DFT-PBEsol run on anatase TiO2 with 2 Nd for Ti and 1 O vacancy in 16 formula units, lowest arrangement found, stress-free, space group P1, the ideal anatase cell's axes a ≤ b (remark: not checked against measurements; the anatase cell is partly reconstructed; functionals give different space groups) finished: maximum absolute deviation of the lattice angles α, β, γ from 90° = 1.7 °
DFT (LDA) run on perovskite-type CaTiO3 containing 4 K on Ca sites and 4 Nb on Ti sites per 8 formula units, one quasirandom arrangement, vanishing stress tensor, sp. gr. P1, pseudocubic directions labeled so that a ≤ b ≤ c (remark: not checked against measurements; the perovskite cell's tilts and polarity may come from its cation order) finished: maximum absolute deviation of the lattice angles α, β, γ from 90° = 0.2 °